DFT results

crystal  symmetry  theory  remark  bulk modulus [GPa]  experiment
rhombohedral Ga3Hf2Zn  R-3m  PBEsol  -  130  -
cubic NiPdSnZr  F-43m  PBEsol  -  162  -
tetragonal CuLiS4Sc2  I-42m  HSE12  -  53  -
Sc2InAl3N6  P-3m1  PET-OMAD-S (machine-learned potential)  -  217  -
rhombohedral Mg4Se2Te3Zn  R3m  PET-OMat-S (machine-learned potential)  -  38  -
RbK3S2  P-4m2  MACE-MPA-0 (machine-learned potential)  -  16  -
cubic MgNY3  Pm-3m  HSE06  -  76  -
rhombohedral As4HgIn4S  R3m  MACE-MPA-0 (machine-learned potential)  -  51  -
cubic AuBa2P  Fm-3m  MACE-MPA-0 (machine-learned potential)  -  30  -
Lu2Ge2O7  C2/m  PBEsol  -  137  -
KAuO2  C2/m  PBEsol  -  52  -
hexagonal N2NbTa  P-62m  PBEsol  -  351  -
orthorhombic AsBiCd2KNa  Imm2  PBEsol  -  23  -
monoclinic Ag2Al2S3Te  C2  PBEsol  -  65  -
orthorhombic Fe3OsRu2Ta3Zn3  Imm2  PET-OMat-S (machine-learned potential)  -  202  -
tetragonal InLaNY2  P4/mmm  PBEsol  -  85  -
rhombohedral AlO6Sn2Ta  R-3  HSE06  -  143  -
TiV2C2  R-3m  PET-MAD-S 1.6 (machine-learned potential)  -  193  -
tetragonal AuPtZn  I4mm  PET-OMat-S (machine-learned potential)  -  150  -
tetragonal Ni5PTi  P4/mmm  PET-OMat-S (machine-learned potential)  -  186  -
tetragonal O6Sc2Sr3  I4/mmm  PBEsol  -  112  -
δ-NTi  -  PBEsol  -  301  bulk modulus = 277 GPa
tetragonal Sc2Zn3Zr  P4/mmm  PBEsol  -  93  -
monoclinic Ca4I5P  C2/m  r2SCAN  -  20  -
tetragonal Ag2La3Ni  P4/mmm  MACE-MPA-0 (machine-learned potential)  -  49  -
tetragonal GeIr4Si  P4/mmm  PBEsol  -  262  -
tetragonal Ba2LiO4Sc  P4/mmm  MACE-MPA-0 (machine-learned potential)  -  72  -
tetragonal CdMgO2  I-42d  PBEsol  -  113  -
WPt2Ni2  C2/m  SevenNet-0 (machine-learned potential)  doubtful: it relaxed to a cell whose proportions differ from the given one's by over 8%  254  -
orthorhombic CGe3HfSi3  Pmm2  MACE-MPA-0 (machine-learned potential)  -  84  -
CaInAlGe2  P3m1  MACE-MPA-0 (machine-learned potential)  -  48  -
orthorhombic Ag4HfMg  Cmmm  PBEsol  -  114  -